DFT results

Rh growth on Rh(111) by thermal ALD, half-cycle A: RhH(CO)₄, half-cycle B: NH₃, doses: 10 Pa for 2 s then 100 Pa for 10 s, with 5 s purges; a mean-field microkinetic model on optB88-vdW//rev-vdW-DF2 (worse than guessing on published processes) (remark: this model missed its lab check; the model has no sink for the precursor's carbon, so any that stays limits growth; unlimited, CVD-like growth from an endless supply of gas); net number of Rh atoms deposited per unit area per cycle at 100 °C: 24 atoms/nm²; net number of Rh atoms deposited per unit area per cycle at 200 °C: 16000 atoms/nm²; net number of Rh atoms deposited per unit area per cycle at 300 °C: 150000 atoms/nm²; net number of Rh atoms deposited per unit area per cycle at 400 °C: 140000 atoms/nm²